DFT results

r2SCAN+rVV10 run on Hg2AgTl2Br8 in C2/m finished: interband part of Im ε(ω) at a photon energy of 3 eV = 0.99, interband part of Im ε(ω) at a photon energy of 5 eV = 5.7
DFT (r2SCAN) run on ZnCu4Ti2 in Immm finished: interband part of Im ε(ω) at a photon energy of 0.5 eV = 67, interband part of Im ε(ω) at a photon energy of 0.75 eV = 55, interband part of Im ε(ω) at a photon energy of 1 eV = 50, interband part of Im ε(ω) at a photon energy of 1.25 eV = 36, interband part of Im ε(ω) at a photon energy of 1.5 eV = 31, interband part of Im ε(ω) at a photon energy of 2 eV = 21
DFT (r2SCAN) run on PdIr5W2 in Amm2 finished: interband part of Im ε(ω) at a photon energy of 3 eV = 34, interband part of Im ε(ω) at a photon energy of 5 eV = 13
DFT (r2SCAN) run on In4Ag5 in P-1 finished: interband part of Im ε(ω) at a photon energy of 0.5 eV = 108, interband part of Im ε(ω) at a photon energy of 0.75 eV = 53, interband part of Im ε(ω) at a photon energy of 1 eV = 35, interband part of Im ε(ω) at a photon energy of 1.25 eV = 27, interband part of Im ε(ω) at a photon energy of 1.5 eV = 20, interband part of Im ε(ω) at a photon energy of 2 eV = 13
DFT (r2SCAN) run on Zn17HfMg in R3m finished: interband part of Im ε(ω) at a photon energy of 3 eV = 22, interband part of Im ε(ω) at a photon energy of 5 eV = 4.0
DFT (r2SCAN) run on Ir2Zr3Y2 in C2/m finished: interband part of Im ε(ω) at a photon energy of 3 eV = 13, interband part of Im ε(ω) at a photon energy of 5 eV = 9.3
DFT (r2SCAN) run on GaRhBa in P213 finished: interband part of Im ε(ω) at a photon energy of 0.5 eV = 85, interband part of Im ε(ω) at a photon energy of 0.75 eV = 26, interband part of Im ε(ω) at a photon energy of 1 eV = 19, interband part of Im ε(ω) at a photon energy of 1.25 eV = 20, interband part of Im ε(ω) at a photon energy of 1.5 eV = 19, interband part of Im ε(ω) at a photon energy of 2 eV = 19
DFT (r2SCAN) run on CuLaBaSi3 in Fmmm finished: interband part of Im ε(ω) at a photon energy of 0.5 eV = 20, interband part of Im ε(ω) at a photon energy of 0.75 eV = 16, interband part of Im ε(ω) at a photon energy of 1 eV = 14, interband part of Im ε(ω) at a photon energy of 1.25 eV = 14, interband part of Im ε(ω) at a photon energy of 1.5 eV = 16, interband part of Im ε(ω) at a photon energy of 2 eV = 16